Pt(111) with a quarter monolayer of O adsorbed at fcc hollows in a (2×2) pattern, surface Pt atom (bonded to 9 Pt, and to C of the adsorbate; 1.0 Å below the adsorbate-free surface's top heavy atom; one of 2 alike) beside the adsorbed product of the step Ru(dmbd)(CO)3 → Ru(dmbd)(CO)2* + CO* (dmbd = 2,3-dimethylbutadiene), surface concentration Γ = 0.94 nm⁻² by r2SCAN ΔSCF on r2SCAN+rVV10 geometries (remark: its lab check passed, but had no case like this; the program warned about the relaxation's electronic state; the product may have lower forms) => binding energy of the Pt 4f7/2 photoemission line (zero at the Fermi level, calibrated using one measured line) 71.41 eV, Pt 4f7/2 BE shift from the substrate signal 0.35 eV, initial-state part of BE(Pt 4f7/2) − BE(substrate Pt 4f7/2) -0.13 eV, final-state (screening) contribution to the Pt 4f7/2 binding energy shift from the substrate line 0.48 eV